Calculated properties

Pt8PdCa2Sr (R-3m, no. 166) by r2SCAN meta-GGA -> palladium 4d occupation number per atom 9.3, palladium 4d band centre (filled states only, Fermi level at zero) -3.11 eV, platinum 5d occupation number per atom 9.1, platinum 5d band centre (filled states only, Fermi level at zero) -3.19 eV
Y4GeSb2Se (P2/m, no. 10) by r²SCAN+rVV10 -> elastic tensor component C46 18.0 GPa
LaNi2Au3 (Imm2) by r2SCAN meta-GGA -> formation energy per atom -0.42 eV per atom
Fe2Rb4O5 (C2/c, no. 15) by r²SCAN+U -> bulk modulus B 39 GPa